DFT results

Calculations on trigonal Cs1 Ir1 Se2 in P-3m1 (on the lattice of CsIrS2) with r2SCAN+D3(BJ)-ATM yield a lowest optical phonon at the zone centre (negative if imaginary) of 71.25 cm⁻¹, a mean electronic relative permittivity of 9.439 and a long-wavelength refractive index (mean over directions) of 3.072.
With PET-OMat-S (machine-learned potential), we obtain for Mo2Co2PtNi in P4/mmm a lowest optical phonon at the zone centre (negative if imaginary) of 82.65 cm⁻¹.
Calculations on tetragonal F4 Ni1 Zn1 in I-4 with PET-OMat-S (machine-learned potential) yield a lowest optical phonon at the zone centre (negative if imaginary) of 87.04 cm⁻¹.
Calculations on orthorhombic Ag1 Au1 Y1 in Cmcm with PET-OMat-S (machine-learned potential) yield a lowest optical phonon at the zone centre (negative if imaginary) of 54.19 cm⁻¹.